Calculated properties

DFT-r2SCAN run on amorphous In-Ga-Zn-O (In:Ga:Zn = 2:1:3), O atom (bonded to 2 In, 1 Ga and 1 Zn; 3.20 Å from the defect) at an O vacancy holding one H (charge -1; as H on metal; the missing O was bonded to 2 In and 2 Zn; nearest metals In at 1.4 Å, In at 2.3 Å, Zn at 2.4 Å, Zn at 3.1 Å and Zn at 3.1 Å) (remark: such values missed their lab check; a learned potential made the glass; it may ionize in a larger cell; metals trap two of the electrons, and in HSE06 such forms are almost never as stable as charge +1) finished: electric quadrupole coupling constant C_Q of the O-17 nucleus = -2.80 MHz, EFG tensor asymmetry = 0.13
LAK on r2SCAN geometries run on amorphous In-Ga-Zn-O (In:Ga:Zn = 10:1:1), O atom (bonded to 2 In, 1 Ga and 1 Zn; 3.88 Å from the defect) at interstitial H (charge -1; as H on metal; nearest metals In at 1.8 Å, Ga at 2.3 Å, In at 2.9 Å, In at 2.9 Å and In at 3.7 Å) (remark: such values missed their lab check; a learned potential made the glass; usually not the lowest form at this charge) finished: electric quadrupole coupling constant C_Q of the O-17 nucleus = -3.26 MHz
DFT-r2SCAN run on amorphous In-Zn oxide (In:Zn = 2:1), O atom (bonded to 3 In and 1 Zn; 3.26 Å from the defect) at interstitial H (charge +1; as a hydroxyl; nearest metals Zn at 2.4 Å, In at 2.8 Å, In at 2.8 Å, In at 2.9 Å and In at 3.2 Å) (remark: such values missed their lab check; a learned potential made the glass) finished: electric quadrupole coupling constant C_Q of the O-17 nucleus = -3.23 MHz, EFG tensor asymmetry = 0.78
LAK on r2SCAN geometries run on amorphous In-Ga-Zn oxide (In:Ga:Zn = 3:1:1), O atom (bonded to 3 In and 1 Zn; 2.84 Å from the defect) at an O vacancy (charge 0; the missing O was bonded to 2 In and 2 Zn; nearest metals Zn at 1.6 Å, Zn at 1.8 Å, In at 1.8 Å, In at 2.5 Å and Zn at 3.7 Å) (remark: such values missed their lab check; a learned potential made the glass) finished: electric quadrupole coupling constant C_Q of the O-17 nucleus = 2.52 MHz
HSE06 on r2SCAN geometries run on amorphous In-Ga-Zn oxide (In:Ga:Zn = 1:3:6), O atom (bonded to 2 Ga and 1 Zn; 2.75 Å from the defect) at interstitial H (charge -1; as a hydroxyl; nearest metals Zn at 2.3 Å, Zn at 2.4 Å, Ga at 2.6 Å, Zn at 2.6 Å and In at 3.0 Å) (remark: such values missed their lab check; a learned potential made the glass; metals trap two of the electrons, and in HSE06 such forms are almost never as stable as charge +1; includes a lasting rearrangement of the glass) finished: electric quadrupole coupling constant C_Q of the O-17 nucleus = 4.98 MHz
DFT-r2SCAN run on amorphous Ga-Zn oxide (Ga:Zn = 5:1), O atom (bonded to 2 Ga and 1 Zn; 3.47 Å from the defect) at an O vacancy (charge 0; the missing O was bonded to 3 Ga; nearest metals Ga at 1.6 Å, Ga at 1.7 Å, Ga at 2.3 Å, Ga at 3.2 Å and Ga at 3.3 Å) (remark: such values missed their lab check; a learned potential made the glass; includes a lasting rearrangement of the glass; the sign means little, as η is near 1) finished: electric quadrupole coupling constant C_Q of the O-17 nucleus = -4.26 MHz, EFG tensor asymmetry = 0.95
DFT-r2SCAN run on amorphous In-Zn oxide (In:Zn = 5:1), O atom (bonded to 4 In; 2.66 Å from the defect) at an O vacancy (charge +2; the missing O was bonded to 4 In; nearest metals In at 2.4 Å, In at 2.4 Å, In at 2.5 Å, In at 2.6 Å and Zn at 3.7 Å) (remark: such values missed their lab check; a learned potential made the glass) finished: electric quadrupole coupling constant C_Q of the O-17 nucleus = 2.23 MHz, EFG tensor asymmetry = 0.70
HSE06 on r2SCAN geometries run on Ga-Zn-O in the amorphous phase (Ga:Zn at. ratio 2:1), O atom (bonded to 3 Ga; 3.14 Å from the defect) at an O vacancy (charge 0; the missing O was bonded to 2 Ga and 1 Zn; nearest metals Zn at 1.3 Å, Ga at 1.6 Å, Ga at 2.8 Å, Ga at 3.2 Å and Ga at 3.5 Å) (remark: such values missed their lab check; a learned potential made the glass; includes a lasting rearrangement of the glass) finished: electric quadrupole coupling constant C_Q of the O-17 nucleus = 5.76 MHz
LAK on r2SCAN geometries run on amorphous In-Ga-Zn-O (In:Ga:Zn = 2:3:1), O atom (bonded to 2 In and 1 Ga at 1.87 to 2.11 Å), defect-free, quenched sample 6 (remark: such values missed their lab check; a learned potential made the glass) finished: electric quadrupole coupling constant C_Q of the O-17 nucleus = 3.92 MHz
LAK on r2SCAN geometries run on amorphous In-Ga-Zn oxide (In:Ga:Zn = 5:1:3), O atom (bonded to 4 In; 3.27 Å from the defect) at interstitial H (charge -1; as H on metal; nearest metals Zn at 1.7 Å, Zn at 1.9 Å, In at 2.3 Å, Ga at 2.4 Å and Zn at 3.1 Å) (remark: such values missed their lab check; a learned potential made the glass; usually not the lowest form at this charge) finished: electric quadrupole coupling constant C_Q of the O-17 nucleus = 2.23 MHz
LAK on r2SCAN geometries run on amorphous In-Ga-Zn-O (In:Ga:Zn = 1:4:1), O atom (bonded to 1 In and 3 Ga; 3.68 Å from the defect) at interstitial H (charge +1; as a hydroxyl; nearest metals Ga at 2.4 Å, In at 2.8 Å, Ga at 2.8 Å, Ga at 3.0 Å and In at 3.1 Å) (remark: such values missed their lab check; a learned potential made the glass) finished: electric quadrupole coupling constant C_Q of the O-17 nucleus = 3.18 MHz
HSE06 on r2SCAN geometries run on amorphous In-Ga-Zn-O (In:Ga:Zn = 1:3:2), O atom (bonded to 2 In, 1 Ga and 1 Zn; 2.67 Å from the defect) at an O vacancy holding one H (charge -1; as H on metal; the missing O was bonded to 2 In, 1 Ga and 1 Zn; nearest metals Ga at 2.1 Å, In at 2.2 Å, Zn at 2.2 Å, In at 2.4 Å and Zn at 3.2 Å) (remark: such values missed their lab check; a learned potential made the glass; it may ionize in a larger cell; metals trap two of the electrons, and in HSE06 such forms are almost never as stable as charge +1) finished: electric quadrupole coupling constant C_Q of the O-17 nucleus = 2.89 MHz
DFT-r2SCAN run on am-Ga2O3, O atom (bonded to 3 Ga; 2.42 Å from the defect) at an O vacancy (charge +2; the missing O was bonded to 4 Ga; nearest metals Ga at 2.0 Å, Ga at 2.1 Å, Ga at 2.5 Å, Ga at 2.7 Å and Ga at 3.1 Å) (remark: such values missed their lab check; a learned potential made the glass) finished: electric quadrupole coupling constant C_Q of the O-17 nucleus = 6.05 MHz, EFG tensor asymmetry = 0.72
LAK on r2SCAN geometries run on amorphous In-Zn oxide (In:Zn = 1:3), O atom (bonded to 1 In and 3 Zn; 3.40 Å from the defect) at interstitial H (charge -1; as H on metal; nearest metals In at 1.8 Å, Zn at 2.5 Å, Zn at 2.6 Å, Zn at 2.7 Å and Zn at 3.2 Å) (remark: such values missed their lab check; a learned potential made the glass; usually not the lowest form at this charge) finished: electric quadrupole coupling constant C_Q of the O-17 nucleus = 2.26 MHz
DFT-r2SCAN run on In-Ga-O in the amorphous phase (In:Ga at. ratio 3:1), O atom (bonded to 3 In; 3.54 Å from the defect) at interstitial H (charge -1; as H on metal; nearest metals In at 2.0 Å, In at 2.1 Å, In at 2.1 Å, In at 2.4 Å and In at 4.0 Å) (remark: such values missed their lab check; a learned potential made the glass; usually not the lowest form at this charge) finished: electric quadrupole coupling constant C_Q of the O-17 nucleus = 4.36 MHz, EFG tensor asymmetry = 0.06
DFT-r2SCAN run on Ga-Zn-O in the amorphous phase (Ga:Zn at. ratio 1:2), O atom (bonded to 1 Ga and 2 Zn; 3.51 Å from the defect) at an O vacancy with one H 4.0 Å away (charge -1; as H on metal; the missing O was bonded to 1 Ga and 2 Zn; the metals nearest to the vacant site are Zn at 1.4 Å, Zn at 1.7 Å, Ga at 2.1 Å, Ga at 3.1 Å and Zn at 3.2 Å) (remark: such values missed their lab check; a learned potential made the glass; metals trap two of the electrons, and in HSE06 such forms are almost never as stable as charge +1) finished: electric quadrupole coupling constant C_Q of the O-17 nucleus = 4.83 MHz, EFG tensor asymmetry = 0.35
DFT-r2SCAN run on am-InGaZnO4, O atom (bonded to 2 Ga and 1 Zn; 3.53 Å from the defect) at an O vacancy (charge +2; the missing O was bonded to 1 In and 2 Zn; nearest metals Zn at 2.0 Å, In at 2.2 Å, Zn at 2.4 Å, Ga at 2.7 Å and Ga at 2.7 Å) (remark: such values missed their lab check; a learned potential made the glass) finished: electric quadrupole coupling constant C_Q of the O-17 nucleus = 6.47 MHz, EFG tensor asymmetry = 0.29
DFT-r2SCAN run on In-Ga-O in the amorphous phase (In:Ga at. ratio 2:1), O atom (bonded to 4 In; 3.60 Å from the defect) at an O vacancy (charge 0; the missing O was bonded to 2 In and 1 Ga; nearest metals Ga at 1.5 Å, In at 1.9 Å, In at 2.4 Å, In at 3.2 Å and Ga at 3.3 Å) (remark: such values missed their lab check; a learned potential made the glass) finished: electric quadrupole coupling constant C_Q of the O-17 nucleus = 2.74 MHz, EFG tensor asymmetry = 0.22
LAK on r2SCAN geometries run on amorphous In-Ga oxide (In:Ga = 1:1), O atom (bonded to 2 In and 1 Ga at 1.85 to 2.17 Å), defect-free, quenched sample 5 (remark: such values missed their lab check; a learned potential made the glass) finished: electric quadrupole coupling constant C_Q of the O-17 nucleus = 5.44 MHz
DFT-r2SCAN run on In-Ga-O in the amorphous phase (In:Ga at. ratio 1:5), O atom (bonded to 3 Ga; 2.52 Å from the defect) at interstitial H (charge +1; as a hydroxyl; nearest metals Ga at 2.3 Å, In at 2.4 Å, Ga at 2.5 Å, In at 2.7 Å and Ga at 2.8 Å) (remark: such values missed their lab check; a learned potential made the glass) finished: electric quadrupole coupling constant C_Q of the O-17 nucleus = 4.53 MHz, EFG tensor asymmetry = 0.67
LAK on r2SCAN geometries run on amorphous In-Ga-Zn oxide (In:Ga:Zn = 2:1:2), O atom (bonded to 1 In and 2 Zn; 1.67 Å from the defect) at interstitial H (charge +1; as a hydroxyl; nearest metals Zn at 2.5 Å, Ga at 2.5 Å, Zn at 2.5 Å, In at 2.7 Å and In at 2.7 Å) (remark: such values missed their lab check; a learned potential made the glass; includes a lasting rearrangement of the glass) finished: electric quadrupole coupling constant C_Q of the O-17 nucleus = -2.38 MHz
HSE06 on r2SCAN geometries run on amorphous In-Ga-Zn oxide (In:Ga:Zn = 5:1:6), O atom (neighbours In at 2.09 Å (which has 6 O), In at 2.12 Å (3 O), In at 2.17 Å (6 O); 3.52 Å from the defect) at an O vacancy with one H 2.7 Å away (charge -1; as H on metal; the missing O was bonded to 2 In and 2 Zn; the metals nearest to the vacant site are In at 1.7 Å, Zn at 1.9 Å, In at 2.0 Å, Zn at 2.7 Å and Ga at 3.6 Å) (remark: such values missed their lab check; a learned potential made the glass; it may ionize in a larger cell; metals trap two of the electrons, and in HSE06 such forms are almost never as stable as charge +1) finished: electric quadrupole coupling constant C_Q of the O-17 nucleus = 4.67 MHz, EFG tensor asymmetry = 0.24
DFT-r2SCAN run on Ga-Zn-O in the amorphous phase (Ga:Zn at. ratio 1:1), O atom (bonded to 1 Ga and 3 Zn; 2.84 Å from the defect) at interstitial H (charge -1; as a hydroxyl; nearest metals Zn at 2.4 Å, Zn at 2.5 Å, Ga at 2.6 Å, Ga at 2.7 Å and Zn at 2.7 Å) (remark: such values missed their lab check; a learned potential made the glass; metals trap two of the electrons; includes a lasting rearrangement of the glass) finished: electric quadrupole coupling constant C_Q of the O-17 nucleus = -2.46 MHz, EFG tensor asymmetry = 0.39
LAK on r2SCAN geometries run on am-In2O3, O atom (bonded to 4 In at 2.12 to 2.17 Å), defect-free, quenched sample 6 (remark: such values missed their lab check; a learned potential made the glass; the sign means little, as η is near 1) finished: electric quadrupole coupling constant C_Q of the O-17 nucleus = -1.69 MHz
HSE06 on r2SCAN geometries run on In-Zn-O in the amorphous phase (In:Zn at. ratio 1:2), O atom (bonded to 2 In and 2 Zn; 2.80 Å from the defect) at an O vacancy holding two H (charge +2; as one H on metal and a hydroxyl; the missing O was bonded to 2 In and 1 Zn; nearest metals Zn at 1.9 Å, In at 2.0 Å, In at 2.0 Å, In at 3.2 Å and Zn at 3.9 Å) (remark: such values missed their lab check; a learned potential made the glass) finished: electric quadrupole coupling constant C_Q of the O-17 nucleus = 2.99 MHz
LAK on r2SCAN geometries run on amorphous Ga-Zn oxide (Ga:Zn = 1:5), O atom (bonded to 4 Zn; 3.67 Å from the defect) at interstitial H (charge -1; as H on metal; nearest metals Zn at 1.6 Å, Zn at 1.8 Å, Zn at 3.1 Å, Zn at 3.2 Å and Ga at 3.3 Å) (remark: such values missed their lab check; a learned potential made the glass; usually not the lowest form at this charge) finished: electric quadrupole coupling constant C_Q of the O-17 nucleus = 2.02 MHz
LAK on r2SCAN geometries run on In-Ga-O in the amorphous phase (In:Ga at. ratio 1:2), O atom (bonded to 1 In and 2 Ga; 3.60 Å from the defect) at interstitial H (charge -1; as H on metal; nearest metals Ga at 1.6 Å, In at 2.5 Å, Ga at 2.7 Å, Ga at 2.8 Å and In at 3.5 Å) (remark: such values missed their lab check; a learned potential made the glass; usually not the lowest form at this charge; includes a lasting rearrangement of the glass) finished: electric quadrupole coupling constant C_Q of the O-17 nucleus = 4.43 MHz
LAK on r2SCAN geometries run on amorphous In-Ga-Zn oxide (In:Ga:Zn = 3:1:2), O atom (bonded to 2 In and 2 Ga; 3.44 Å from the defect) at an O vacancy with one H 2.0 Å away (charge -1; as H on metal; the missing O was bonded to 3 In; the metals nearest to the vacant site are In at 1.7 Å, In at 1.7 Å, In at 2.2 Å, Ga at 3.6 Å and Ga at 3.6 Å) (remark: such values missed their lab check; a learned potential made the glass; metals trap two of the electrons, and in HSE06 such forms are almost never as stable as charge +1) finished: electric quadrupole coupling constant C_Q of the O-17 nucleus = -2.61 MHz
DFT-r2SCAN run on amorphous In-Ga-Zn-O (In:Ga:Zn = 1:2:1), O atom (bonded to 2 Ga and 1 Zn; 3.39 Å from the defect) at an O vacancy (charge +2; the missing O was bonded to 2 Ga and 1 Zn; nearest metals Ga at 2.5 Å, Zn at 2.7 Å, Ga at 2.7 Å, Ga at 2.9 Å and Ga at 3.1 Å) (remark: such values missed their lab check; a learned potential made the glass) finished: electric quadrupole coupling constant C_Q of the O-17 nucleus = 5.58 MHz, EFG tensor asymmetry = 0.53
DFT-r2SCAN run on amorphous In-Ga-Zn-O (In:Ga:Zn = 2:1:1), O atom (bonded to 4 In; 3.39 Å from the defect) at interstitial H (charge -1; as H on metal; nearest metals In at 1.8 Å, In at 2.1 Å, In at 2.8 Å, Ga at 3.1 Å and In at 3.2 Å) (remark: such values missed their lab check; a learned potential made the glass; usually not the lowest form at this charge) finished: electric quadrupole coupling constant C_Q of the O-17 nucleus = -2.54 MHz, EFG tensor asymmetry = 0.43
DFT-r2SCAN run on In-Zn-O in the amorphous phase (In:Zn at. ratio 1:5), O atom (bonded to 2 In and 1 Zn; 3.63 Å from the defect) at an O vacancy holding one H (charge +1; as H on metal; the missing O was bonded to 1 In and 3 Zn; nearest metals Zn at 2.0 Å, Zn at 2.2 Å, In at 2.6 Å, Zn at 2.7 Å and Zn at 3.2 Å) (remark: such values missed their lab check; a learned potential made the glass) finished: electric quadrupole coupling constant C_Q of the O-17 nucleus = 5.75 MHz, EFG tensor asymmetry = 0.19
LAK on r2SCAN geometries run on amorphous In-Zn oxide (In:Zn = 1:1), O atom (bonded to 4 In; 3.22 Å from the defect) at an O vacancy with one H 3.4 Å away (charge -1; as H on metal; the missing O was bonded to 3 In and 1 Zn; the metals nearest to the vacant site are Zn at 1.6 Å, In at 1.9 Å, In at 1.9 Å, In at 2.8 Å and In at 3.4 Å) (remark: such values missed their lab check; a learned potential made the glass; it may ionize in a larger cell; metals trap two of the electrons, and in HSE06 such forms are almost never as stable as charge +1) finished: electric quadrupole coupling constant C_Q of the O-17 nucleus = 0.88 MHz